We ran r²SCAN on TiTa$_2$CN$_2$ in P-3m1, #164 and found that its 300 K lattice-scattering resistivity in the basal plane is 35.25 uOhm cm, its phonon-limited resistivity along the c axis at 300 K is 34.77 uOhm cm, its electron-phonon coupling strength λ is 1.609 and its conduction-electron mean free path at 300 K is 1.888 nm. When Ca$_2$Ag$_2$SeTeF$_2$ in P4mm, #99 is calculated with PBEsol, the lowest optical phonon frequency at Γ (imaginary shown as negative) is 49.76 cm^-1. We ran LDA on CuGePAs in R3m, #160 and found that its DOS near E$_F$ (about ±0.2 eV) is 0.331 states/eV per atom and its mean Fermi velocity ⟨v$_F$⟩ is 5.774 10⁵ m/s. We ran r2SCAN-L on TiAgZn in P-6m2, #187 (in the HfAgZn lattice) and found that its DOS near E$_F$ (about ±0.2 eV) is 0.964 states/eV per atom and its mean Fermi velocity ⟨v$_F$⟩ is 2.816 10⁵ m/s. When BaMgIn2Ge in Imm2 is calculated with PBEsol, the polycrystalline longitudinal sound velocity is 3.429 km/s, the shear sound speed (polycrystalline) is 1.802 km/s and the Debye characteristic temperature from elastic data is 200.7 K. When Cs$_2$CdS$_2$ in Ibam, #72 ((010) plane strained biaxially by +0.8%) is calculated with r²SCAN, the longest Cs–neighbour distance in the first coordination sphere is 4.181 Å and the perpendicular strain ε$_⊥$ along the (010) normal is -0.581 %. We ran HSE06 on ordered Hf$_{0.5}$Zr$_{1.5}$Ga in Fmm2, #42 and found that its DOS near E$_F$ (about ±0.2 eV) is 0.761 states/eV per atom. When PbBiVO5 in P-1 (-1% uniaxial strain along [001]) is calculated with HSE06, the computed energy gap is 3.9 eV. We ran HISS on Sr$_2$Cr$_3$As$_2$O$_2$ in I-4m2, #119 and found that its computed energy gap is 0.0 eV. We ran SevenNet-l3i5 (machine-learned potential) on NbB$_4$ in P6$_3$/mmc, #194 and found that its compression modulus is 254 GPa. When ordered BaMgSe$_{1.5}$S$_{0.5}$ in Pmm2, #25 is calculated with DD-r2SCANH, the computed energy gap is 3.6 eV. We ran HISS on ordered Na$_2$AuP$_{0.5}$As$_{0.5}$ in Amm2, #38 (remark: doubtful) and found that its m$_e$* is 0.19 m₀. When ordered ZrS$_{0.5}$SeTe$_{0.5}$ in Cm, #8 (-1.5% uniaxial deformation along [010]) is calculated with r2SCAN+D3(BJ), the atomic volume is 26 Å3/atom. When GeSbSe$_3$ in R-3, #148 (+0.5% uniaxial deformation along [1-100]) is calculated with PET-OMat-S+D3(BJ) (machine-learned potential), the lowest optical phonon frequency at Γ (imaginary shown as negative) is 35.86 cm^-1. We ran PBEsol on Co3In2Ge in Cmmm (remark: without LO-TO splitting) and found that its ω$_{max}$(Γ) is 291 cm^-1. We ran optB88-vdW on LaPdGa$_2$Si in I4mm, #107 and found that its atomic volume is 20 Å3/atom.